Calculated properties

ordered Mg0.5Zn0.5O (P3m1, No. 156), (11-20) surface plane, film thickness 8.2 Å
functional: HSE06@PBE
electron affinity: 3.31 eV

ordered BiSbSe0.5Te2.5 (C2/m, No. 12), two-dimensional crystal, 2 ML
functional: r2SCAN+rVV10
electron affinity: 4.42 eV

CaAsTe3 (R-3, No. 148), two-dimensional crystal, 2 ML
functional: LDA
electron affinity: 5.08 eV

ordered In0.5Al0.5P0.5As0.5 (R3m, No. 160), (11-20) surface plane, film thickness 8.1 Å
functional: r2SCAN+rVV10
electron affinity: 4.02 eV

Ga2TeSe, sheet
functional: PBE
remark: doubtful
electron affinity: 3.83 eV

ordered Ge0.4Si0.6 (C2/m, No. 12), (001) surface plane, 5.3 Å layer with hydrogen surface passivation
functional: HSE06@PBE
electron affinity: 2.88 eV

SnGe (F-43m), (110) surface, 4.4 Å film, hydrogen-capped
functional: LDA
electron affinity: 3.56 eV

HgP4 (P2_1/c, No. 14), (010) surface plane, film thickness 10.4 Å
functional: HSE06@PBE
electron affinity: 4.17 eV

In2BAs3 (P3m1), (11-20) surface, 4.0 Å film
functional: PBEsol+D3
electron affinity: 3.72 eV

tantalum pentoxide (Ta2O5) (Cmmm, No. 65), (010) surface plane, film thickness 6.5 Å
functional: HSE03
electron affinity: 3.33 eV
experimental value: Ta2O5 (phase not stated): electron affinity 3.3 eV

wurtzite boron phosphide, (11-20) surface plane, film thickness 9.5 Å
functional: LDA
electron affinity: 4.58 eV

Cd2MnS3 (Imm2, No. 44), (010) surface plane, film thickness 18.1 Å
functional: PBE
electron affinity: 4.35 eV

t-zirconia, (100) surface plane, film thickness 9.0 Å
functional: PBE0@PBE
electron affinity: 1.03 eV
experimental value: ZrO2 (phase not stated): electron affinity 2.5 eV

indium monotelluride-I, (101) surface plane, film thickness 5.5 Å
functional: PBE
electron affinity: 4.25 eV

W2Se3Te, sheet
functional: PBE
remark: doubtful
electron affinity: 3.40 eV

ordered In0.5Al0.5N (Pna2_1, No. 33), (100) surface plane, film thickness 8.6 Å
functional: PBEsol
electron affinity: 4.32 eV

HfGeO4 (Cmmm), (100) surface, 13.2 Å film
functional: BLYP
electron affinity: 6.62 eV

β-TaNO (P21/c), (010) surface, 10.1 Å film
functional: PBE
electron affinity: 2.58 eV

zinc blende indium antimonide (F-43m, No. 216), (110) surface plane, film thickness 13.9 Å
functional: PBEsol
electron affinity: 4.08 eV
experimental value: electron affinity 4.59 eV (single crystal, (110) face, photoelectric threshold minus gap)

ordered Na0.5Li0.5S (C2/m, No. 12), (010) surface plane, film thickness 9.2 Å
functional: PBE
electron affinity: 3.51 eV

ScSbSe2Te (R3m, No. 160), two-dimensional crystal, 2 ML
functional: LDA
remark: doubtful
electron affinity: 5.81 eV

HfZrO4 (P21/m), (010) surface, 5.4 Å film
functional: PBE
electron affinity: 2.81 eV

rock salt magnesium telluride, (001) surface plane, film thickness 17.9 Å
functional: TPSS
electron affinity: 4.15 eV

indium nitride (InN) (F-43m, No. 216), (110) surface plane, film thickness 16.1 Å
functional: r2SCAN
electron affinity: 4.90 eV
experimental value: InN (P63mc): electron affinity 5.8 eV (approximate value)

Na2PdC2 (P-3m1, No. 164), (11-20) surface plane, film thickness 8.9 Å
functional: r2SCAN+rVV10
electron affinity: 2.97 eV

ZB indium phosphide, (110) surface plane, film thickness 10.4 Å
functional: r2SCAN
electron affinity: 4.09 eV
experimental value: electron affinity 4.38 eV (single crystal, (110) face, photoelectric threshold minus gap)

InAlO3 (Cc, No. 9), (010) surface plane, film thickness 12.3 Å
functional: PBE
electron affinity: 4.42 eV

Bi2In2As3Br3, two-dimensional crystal
functional: LDA
remark: doubtful
electron affinity: 5.38 eV

SnPbGe6S3Se5, two-dimensional crystal
functional: LDA
remark: doubtful
electron affinity: 3.77 eV

ordered TaAs0.5P0.5 (Imm2, No. 44), (010) surface plane, film thickness 3.4 Å
functional: PBE+SOC
electron affinity: 4.79 eV

Na2InGa3O6, sheet
functional: PBE
remark: doubtful
electron affinity: 3.54 eV

ordered InSe0.5Te0.125S0.375, two-dimensional crystal
functional: HSE06
electron affinity: 4.15 eV